* β-SiC, B-for-Si substitution (B<sub>Si</sub>), 3C polytype, charge 0, spin 1/2, about C3v symmetry, nucleus: C with 3 Si at 1.86 Å, with the most spin: PBEsol on HSE06 geometries ¹³C isotropic hyperfine parameter a<sub>iso</sub> 56.7 MHz, b(¹³C) (where A∥ = a + 2b) 40.5 MHz, spin density integrated over the atom's Voronoi cell 0.452 electrons